First-principles data

α-cristobalite SiO2(101) with 4.9 single silanols per nm², reaction O-BCl(OH)* + H2O → O-B(OH)2* + HCl (co-reactant's ligand exchange; following O-H* + BCl3 → O-BCl2* + HCl and then O-BCl2* + H2O → O-BCl(OH)* + HCl; the grafted B is bonded to one O of the surface), 1.63 nm² cell by HSE06-D3(BJ)//r²SCAN+rVV10 with a ωB97M-V cluster correction (remark: r2SCAN+rVV10 missed its lab check on barriers) → E_a (from the adsorbed state) 0.64 eV, saddle-point energy relative to the reactant asymptote -0.09 eV, transition-state energy relative to the adsorbed products 0.66 eV, effective barrier with desorption included (largest climb from any state to a later one along the reaction path) 0.64 eV